Computed values

1. amorphous gallium-zinc oxide (1:5 Ga:Zn), O atom (neighbours Ga at 1.85 Å (which has 4 O), Zn at 1.93 Å (4 O), Zn at 1.96 Å (4 O); 3.1 Å from the defect) at an O vacancy (charge 0; the missing O was bonded to 4 Zn; nearest metals Zn at 1.6 Å, Zn at 1.7 Å, Zn at 1.9 Å, Zn at 2.4 Å and Zn at 3.1 Å), convolved with a 1 eV broadening function, energies calibrated on the observed peak of ZnO: r2SCAN with half a core hole (remark: such values missed their lab check; a learned potential made the glass) onset of the O K-edge absorption (where the cross-section reaches 0.25 Mb) 532.11 eV, centroid of the O K-edge absorption (over 528 to 548 eV) 538.84 eV, peak energy of the O K-edge absorption (1st of 3 peaks) 534.5 eV, peak energy of the O K-edge absorption (2nd of 3 peaks) 536.8 eV, peak energy of the O K-edge absorption (3rd of 3 peaks) 545.3 eV